Simulation summary

At the HSE06 level, AsAl3N3Sb (space group Cm) (using the InAl3N3Sb cell parameters) shows a calculated bandgap energy of 0.00 eV.

According to HSE06, TaNbW6 (space group Cmmm) has a lowest Γ-point phonon frequency excluding acoustic modes (imaginary reported as negative) of 146.7 1/cm.